DFT results

CsKAg2F6 [I422]
functional: DFT (PBEsol)
formation energy from the elements: -1.87 eV per atom

ordered Ba2Si0.5Ge0.5(11-20) slab [R-3m], 5.5 Å thick film
functional: GW (G0W0@r2SCAN)
calculated energy band gap: 0.69 eV

CsVP2S7 [C2]
functional: DFT (PBEsol)
net spin moment: 0.18 μB/atom

Pb1 Se1 Sn4 Te4 [I4/mmm]
functional: SevenNet-0 (machine-learned potential)
remark: without LO-TO splitting
maximum zone-center phonon frequency (no LO-TO splitting): 117 cm-1

Ag1 Al1 Zr1 [P31m], neutral native Ag interstitial, 27-atom cell, chemical potentials of the pure elements
functional: DFT (PBEsol)
defect formation enthalpy ΔHf: 2.03 eV

Ga2 Mg6 Mn1, (10-10) thin film, thickness ≈ 14 Å, indices referred to the ordered cell, In substituted for the outermost Ga
functional: BEEF-vdW
net spin moment: 0.36 μB/atom

Pd2Te3Se [P21], neutral Pd vacancy (next to 2 Se and 4 Te), 24-atom cell, from the pure elements
functional: vdW-DF3-opt2
remark: doubtful: it includes the strain energy of another functional's geometry
defect formation enthalpy ΔHf: 1.03 eV

O4 Pt1 Ti1 [I41md]
functional: MACE-MPA-0+D3(BJ) (machine-learned potential)
C44: 80.88 GPa
ν (Hill average): 0.375
longitudinal acoustic velocity (polycrystalline average): 6.213 km/s
S-wave velocity of the polycrystalline material: 2.781 km/s
elastic-constant Debye temperature TD: 421.9 K

Ga6Al2N5P3 [Cm], Si substituting for P (site 3 of 3), 1 in 6
functional: r2SCAN meta-GGA
remark: doubtful
substitutional energy: 2.10 eV

tantalum pentoxide [Cmmm], Ta-site Mo, Mo doping level: 8.33%
functional: HSE06 hybrid DFT
remark: doubtful
calculated largest energy gap near the Fermi level: 1.990 eV
experiment: Ta2O5 (phase not stated): band gap 4.0 eV (n-type)

Mn1 O7 Sn1 Sr3 [I4mm]
functional: r2SCAN+rVV10
remark: not the ground state
net spin moment: 0.25 μB/atom

Cu2 Pd2 Sn1(110) slab [C2/m], 10.1 Å thick film
functional: HSE06 hybrid DFT
remark: doubtful: it includes the strain energy of another functional's geometry
surface formation energy: 1.38 J/m²

Al1 As1 Ga3 P3(100) slab [Pmm2], 9.7 Å thick film
functional: SCAN+rVV10
VBM depth below vacuum: 5.53 eV

AgZnPS4 [I-4]
functional: WC
C33: 54.90 GPa
C44: 19.17 GPa
highest phonon frequency at q = 0 for the cell used in the calculation: 526.0 cm-1
ν (Hill average): 0.328
longitudinal acoustic velocity (polycrystalline average): 3.955 km/s
S-wave velocity of the polycrystalline material: 2.002 km/s

As1 Os1 Zr1 [P31m]
functional: BLYP
electronic DOS in a window of about ±0.4 eV centered on the Fermi energy: 0.494 states/eV per atom

Fe1 Ni1 Pt2 [C2/m]
functional: MACE-MPA-0 (machine-learned potential)
bulk modulus K: 217 GPa

orthorhombic magnesium silicon nitride [Pna21], Si-site Ir, 1-in-8 replacement
functional: PBEsol+SOC
cell spin magnetic moment: 0.973 Bohr magnetons
largest atomic spin magnetic moment: 0.473 Bohr magnetons
largest magnitude of the atomic orbital moment μL: 0.119 Bohr magnetons

Ge2 Lu1 Sc1 [Pm]
functional: r2SCAN meta-GGA
electronic DOS in a window of about ±0.4 eV centered on the Fermi energy: 0.442 states/eV per atom
shear modulus (VRH average): 61.97 GPa
Young's modulus E in the Hill approximation: 152.4 GPa
enthalpy of mixing ΔH_mix from the Cmcm end members ScGe and LuGe: 8.250 meV/atom
ν (Hill average): 0.230
longitudinal acoustic velocity (polycrystalline average): 4.832 km/s

Mo3 Nb1 [Immm]
functional: PET-OMAD-S (machine-learned potential)
bulk modulus K: 234 GPa

Cd1 Hg5 S3 Se3 [Cm]
functional: Stillinger-Weber (force field)
average volume per atom: 26.5 Å^3/atom

Al1 Mg1 Ni2(110) slab [P4/mmm], 8.1 Å thick film
functional: HSEsol
electronic DOS in a window of about ±0.2 eV centered on the Fermi energy: 0.431 states/eV per atom

Ga1 In6 N7 [R-3]
functional: WC
calculated E_LUMO − E_HOMO: 0.101 eV

Sn4 Ti6 Y1 [R-3m]
functional: r2SCAN meta-GGA
formation energy from the elements: -0.48 eV per atom

rocksaline MgMoN2, Mo-site Ag, 1-in-8 replacement
functional: r2SCAN+rVV10
cell spin magnetic moment: 2.947 Bohr magnetons
largest atomic spin magnetic moment: 0.388 Bohr magnetons